Simulation summary

According to DFT-PBEsol, monoclinic TiPt2NiSi4 (Pm) (-1% isotropic strain within the (010) plane) has a calculated energy gap of 0.00 eV.
According to DFT-PBEsol, tetragonal ordered PbZr0.5Ti0.5O3 (P4mm) (+1% strain along [110], no Poisson relaxation) has a calculated energy gap of 2.29 eV.
At the DFT-PBE level, rock-salt MgSe (Fm-3m) shows a calculated energy gap of 1.77 eV. Experimentally, MgSe (zinc blende, F-43m) has a band gap of 4.05 eV (300 K).
According to DFT-PBE, orthorhombic ordered Hf0.25Zr0.5Ti0.25O2 (Amm2) has a calculated energy gap of 2.72 eV.